Calculated properties

PBEsol gives a neutral Ge monovacancy (V(Ge)) in rhombohedral ordered Ge0.5Si0.5C in R3m (28-atom cell, from the pure elements) (remark: doubtful: it includes the strain energy of another functional's geometry) a defect formation enthalpy ΔHf of 4.38 eV.

PBE gives trigonal Zn3SSeTe in P3m1 a hole effective mass mh* harmonically averaged over directions of 0.215 m0, a Hill shear modulus of 26.67 GPa, an aggregate Young's modulus Y (VRH) of 68.84 GPa, an elastic stiffness constant C11 of 95.56 GPa and an elastic stiffness constant C12 of 35.72 GPa.

PBE+D3(BJ) predicts that a sheet of Mo2SSe3 in C2/m (1 layer) (remark: doubtful) has an electron affinity (EA) of 4.03 eV.

PET-OMAD-S (machine-learned potential) predicts that Sr3Zn6As2PSb3 in P31m has a Hill shear modulus of 20.93 GPa, an aggregate Young's modulus Y (VRH) of 55.50 GPa, a maximum phonon frequency at Γ (simulation cell) of 245.3 cm^-1, an E_mix (ref. SrZn2AsSb and SrZn2PSb, both P3m1) of -0.486 meV atom⁻¹, a Poisson's ratio (Voigt–Reuss–Hill average) of 0.326 and a polycrystalline longitudinal elastic wave velocity vl of 3.799 km/s.

r²SCAN predicts that Ga on the Ge site (Ga(Ge)) (site 4 of 5) in orthorhombic ordered Si0.125Ge0.875 in Amm2 (1 in 28) has a lattice constant a of 4.002 Å, a lattice parameter b of 9.760 Å, a cell parameter along the c axis of 9.718 Å, a ⟨dNN⟩ (dopant site, 4-fold coordination) of 2.446 Å and a volume change per atom of -0.060 %.

TPSS gives TaNbW2S5O3 in Cm a DOS within ~0.4 eV of EF of 0.370 states/eV per atom.

LDA predicts that monoclinic CdZn2SSe2 in Cm has a bulk modulus B0 of 70 GPa.

MACE-MPA-0 (machine-learned potential) predicts that a neutral Ta vacancy (14-fold site) in Ta2Ag in Cmmm (36-atom cell, Ag-rich) has a defect formation enthalpy ΔHf of 2.00 eV.

vdW-DF-cx gives the trigonal Ga3As2Sb (11-20) surface in P3m1 (6.2 Å film) an electron affinity (EA) of 4.81 eV.

HSE06 gives a two-dimensional structure of monoclinic ordered Sn0.75Ge0.25Se in Cm (2 layers) (remark: doubtful) an ionisation energy of 3.90 eV.

PET-OMat-S (machine-learned potential) predicts that the trigonal MnNbAs2 (10-10) surface in P-3m1 (12.4 Å film) has a surface formation energy of 0.95 J/m².

PBE gives monoclinic ordered Sn0.5Si0.5O2 in P2 a lattice constant a of 5.922 Å, a lattice parameter b of 5.252 Å, a cell parameter along the c axis of 9.055 Å, a mass density of 3.730 g/cc, an avg. NN distance rNN of 1.726 Å and a conventional unit cell angle β of 91.56 degrees.

PBEsol gives the (110) surface of full-Heusler Co2ZrGa in Fm-3m (4.2 Å film) a surface formation energy of 1.82 J/m².

LDA predicts that the orthorhombic W2MoSi6 (001) surface in Immm (19.4 Å film) has a DOS within ~0.2 eV of EF of 0.348 states/eV per atom.

PBE predicts that Sn on the Hf site (Sn(Hf)) in trigonal HfZr2N3 in P-3m1 (1 in 4) has a DOS within ~0.4 eV of EF of 0.323 states/eV per atom.

PBE predicts that tetragonal BaPbHf2O6 in I-42m has a formation energy from the elements of -2.92 eV atom⁻¹.

PBEsol gives the (110) surface of YbH2 in Pnma (7.4 Å film) a surface formation energy of 1.00 J/m².

PBE predicts that Ga substituting for Sn in SnSi3 in P-4m2 (1 in 8) has a lattice constant a of 4.034 Å, a cell parameter along the c axis of 5.781 Å, a ⟨dNN⟩ (dopant site, 4-fold coordination) of 2.426 Å and a volume change per atom of -1.469 %.

r²SCAN predicts that a neutral Pd monovacancy (V(Pd)) in pyrite PdSe2 (24-atom cell) has a DOS within ~0.4 eV of EF of 0.550 states/eV per atom.

r²SCAN gives triclinic InGa2Al3N6 in P1 an average volume per atom of 11.5 Å³ per atom.

MACE-MPA-0 (machine-learned potential) gives the trigonal CdHg2SeTe2 (11-20) surface in P3m1 (4.6 Å film) a surface formation energy of 0.10 J/m².

r²SCAN+D4 gives a two-dimensional structure of rhombohedral Sb2S3 in R-3m (3 layers) an electron affinity (EA) of 5.07 eV.

PBEsol predicts that monoclinic Ir2MoWO10 in Cm has an average volume per atom of 13.0 Å³ per atom.

PBEsol gives neutral O in an interstitial position (O(i)) in hexagonal Cu3Ge in P-6m2 (36-atom cell) a maximum change in position of a host atom of 0.240 Å.